Computed values

tetragonal Ta [P4<sub>2</sub>/mnm], interstitial S atom, S at its preferred site, with 7 Ta in its coordination shell by r²SCAN -> closest S-Ta contact 2.23 Å, distance between the S atom and the closest Ta site of the perfect lattice 1.65 Å